* TaPd2Al in P4/mmm, +1% biaxial strain in the (001) plane: DFT (PBEsol) (remark: without LO-TO splitting) maximum zone-center phonon frequency (no LO-TO splitting) 296 cm-1
* Al₇P₂As₂Sb₃ in R3m: DFT (r2SCAN) (remark: without LO-TO splitting) maximum zone-center phonon frequency (no LO-TO splitting) 443 cm-1